DFT results

Task: estimate the RPBE + transition-state theory with r2SCAN vibrations result for AlCu$_3$ (space group Pmmn) (Al-rich by 0.2 at.%, lattice parameter a smaller than b) (remark: the same calculation in r2SCAN missed its lab check on diffusion in compounds; leaves out a mechanism that could be faster; a lower path may exist).
Answer: -d ln D/d(1/k$_{BT}$) at 300 °C, D being the net-transport (not tracer) diffusivity of Cu along a 1.55 eV, log10 of the mass-transport (non-tracer) diffusion coefficient of Cu along the a axis in cm²/s at 100 °C -22.8, log10 of the mass-transport (non-tracer) diffusion coefficient of Cu along the a axis in cm²/s at 300 °C -15.6 and log10 of the mass-transport (non-tracer) diffusion coefficient of Cu along the a axis in cm²/s at 400 °C -13.5

Q: What does r2SCAN + transition-state theory with r2SCAN vibrations give for AlCu (space group C2/m) (Cu-rich by 0.2 at.%, β = 125°) (remark: this method missed its lab check on diffusion in compounds; leaves out a mechanism that could be faster; a lower path may exist)?
A: The local Arrhenius slope at 300 °C, as an activation energy, of the net-transport (not tracer) diffusivity of Cu in the b direction is 1.71 eV, the log10 of the mass-transport (non-tracer) diffusion coefficient of Cu along the b axis in cm²/s at 100 °C is -25.2, the log10 of the mass-transport (non-tracer) diffusion coefficient of Cu along the b axis in cm²/s at 300 °C is -17.2, the log10 of the mass-transport (non-tracer) diffusion coefficient of Cu along the b axis in cm²/s at 400 °C is -14.9, the pre-exponential D$_0$ for net mass transport of Cu along [010], non-tracer is 0.007 cm²/s and the activation volume ΔV* of the net-transport diffusion coefficient of Cu along b (not the tracer coefficient) is -0.04 atomic volumes.

Q: What does r2SCAN + transition-state theory with r2SCAN vibrations give for CuAl2 (space group I4/mcm) (0.2 at.% excess Al) (remark: this method missed its lab check on diffusion in compounds; a lower path may exist)?
A: The Arrhenius activation energy of the c-axis mass-transport diffusion coefficient of Cu (not the tracer coefficient) at 300 °C is 1.26 eV, the base-10 logarithm of the net-transport diffusion coefficient of copper along [001], as distinct from its tracer value, in cm²/s at 100 °C is -19.4, the base-10 logarithm of the net-transport diffusion coefficient of copper along [001], as distinct from its tracer value, in cm²/s at 300 °C is -13.5, the base-10 logarithm of the net-transport diffusion coefficient of copper along [001], as distinct from its tracer value, in cm²/s at 400 °C is -11.9, the c-axis diffusion prefactor D$_0$ for net mass transport of Cu (non-tracer) is 0.004 cm²/s and the activation volume for net-transport (non-tracer) diffusion of Cu along the c axis is 0.34 atomic volumes.